Simulation summary

Compound, Symmetry, Theory, Remark, Structural energy difference relative to the P42/mmc form [meV atom⁻¹]
NiFe, Pm-3m, HSE06 hybrid DFT, doubtful: it includes the strain energy of another functional's geometry, 137.3